LAK run on WAs in P4/nmm finished: DOS within ~0.2 eV of E_F = 0.467 states/eV per atom, mean Fermi speed = 6.114 10⁵ m/s